Computed values

* a free-standing (011) film of 8 cation layers cut from polar orthorhombic (Pca21) HfO2, polar axis c, with 4 H2O taken up on each face and 1 × (H⁺ taken off on the positive face and H⁺ added on the negative face) per 37 Å² cell: PBEsol on r²SCAN+rVV10 geometries (remark: not checked against measurements; the bare film is only metastable) ΔE$_{ads}$ per cell for H$_2$O on the clean film (negative for exothermic adsorption) -10.871 eV
* a free-standing (010) film of 6 cation layers cut from non-polar orthorhombic (Pbcn) ZrO2, indexed on a 5.0 × 5.6 × 5.2 Å cell, with 2 H2O taken up on each face per 26 Å² cell: PBEsol on r²SCAN+rVV10 geometries (remark: the same calculation in r2SCAN+rVV10 missed its lab check; the Pbcn crystal isn't quite a minimum; the bare film is only metastable; it may have no barrier to the lower form; only metastable) ΔE$_{ads}$ per H$_2$O vs. the bare slab (exothermic if negative) -2.071 eV
* a free-standing (0001) film of 6 cation layers cut from wurtzite (P63mc) AlN, 2×2 cell, with 3 × (OH⁻ added on the positive face and H⁺ added on the negative face) per 33 Å² cell: r²SCAN on r²SCAN+rVV10 geometries (remark: not checked against measurements; the bare film is only metastable) ΔE$_{rxn}$ per pair of charges added to the faces (clean-slab reference, H$_2$O consumed, exothermic if negative) -5.521 eV
* t-Hf$_{0.5}$Zr$_{0.5}$O$_2$ (101) slab in vacuum (P42/nmc, 5 cation layers), 3.6 × 3.6 × 5.2 Å cell setting, Hf/Zr ordered in alternate layers, 1 excess O bound as peroxide per 45 Å² of each surface: LDA on r²SCAN+rVV10 geometries (remark: not checked against measurements; the bare film is only metastable) reaction energy per O added to the bare film as a peroxide from O$_2$ (negative if favourable) -0.502 eV